Simulation summary

r2SCAN run on triclinic Hg2AgCu3Si2S8 in P1 finished: energy of mixing from Cu2HgSiS4 and Ag2HgSiS4 in the Pmn21 structure = 6.027 meV/atom
optPBE-vdW run on monoclinic HgAgCuSiS4 in Pc (remark: doubtful: it includes the strain energy of another functional's geometry) finished: energy of mixing from Cu2HgSiS4 and Ag2HgSiS4 in the Pmn21 structure = 2.677 meV/atom